First-principles data

formula, symmetry, system, method, calculated band gap [eV]
(110)-oriented TaMo surface, No. 139, 14.4 Å film, HSE06, 0.00
Pu2ZnPd3, R-3m, -, LDA, 0.00
Ba2Ag2S2Se, No. 12, -, HLE16, 2.50
(11-20)-oriented RbDyO2 surface, No. 166, 3.5 Å film, r2SCAN, 1.12
(100)-oriented Ca2PtO4 surface, No. 55, 11.4 Å film, r2SCAN+rVV10, 0.65
(010)-oriented CoPTe surface, No. 14, 8.7 Å film, r2SCAN+rVV10, 0.00
TiTa4C4, No. 87, -, HSE06, 0.00
(11-20)-oriented BaPdAg2 surface, No. 166, 9.3 Å film, HSE06, 0.00